Simulation summary

According to rev-vdW-DF2, Ru(CH3C(O)CC(CH3)O)(acac) adsorbed on Al-terminated RuAl(100) (acac: acetylacetonate) has a shortest Ru–Al bond length between adsorbate and surface of 2.36 Å, a shortest Ru(adsorbate)–Ru(surface) bond length of 3.08 Å, a shortest O–Al bond length between adsorbate and surface of 1.78 Å, a shortest C–Al bond length between adsorbate and surface of 2.02 Å, a length of the longest C-C bond within the adsorbed species of 1.52 Å and a maximum C-O bond length within the adsorbate of 1.39 Å.